HSE06 predicts that Cs2MgBr4 [I4/mmm] has a calculated smallest direct gap of 5.102 eV and a hole mass (harmonic mean over directions) of 1.603 m_e.
PBEsol predicts that the (10-10) surface of NiWP2 [P63/mmc] (11.5 Å film) has a work function of 5.06 eV.
r²SCAN+D3(BJ)-ATM gives substitutional Ag on the Sr site in perovskite strontium tin oxide [Pnma, no. 62] (1-in-8 replacement) a net spin moment of the cell of 1 μB and a largest spin moment on one atom of 0.373 μB.
r²SCAN+D3(BJ) predicts that substitutional La on the Sr site (20-fold site) in SrCu₃ [C2/m, no. 12] (1-in-9 replacement) has a density of states within about 0.4 eV of the Fermi level of 0.455 states/eV per atom.
r2SCAN gives the (101̄0) face of Pd₆AlSn₂ [P6̄2m, no. 189] (film thickness 6.1 Å) a calculated band gap of 0.00 eV.
mBEEF gives Na substituting for Hf in Hf2TiInC [P2/m] (1 in 12) (remark: doubtful: it includes the strain energy of another functional's geometry) a substitution energy of 1.71 eV.
HSE06 predicts that substitutional Hf on the Zr site in CaZrMn₄Si₄ [P4/mmm, no. 123] (1-in-4 replacement) has a density of states within about 0.4 eV of the Fermi level of 0.380 states/eV per atom, a spin polarisation near the Fermi level of -12.47 %, a net spin moment of the cell of 54.63 μB and a largest spin moment on one atom of 3.545 μB.
HSE06 predicts that the neutral Ga vacancy (next to 1 N) in Ga₅N₂PAs₂ [Cm, no. 8] (30 atoms/cell) has a calculated gap between filled and empty levels of 0.000 eV.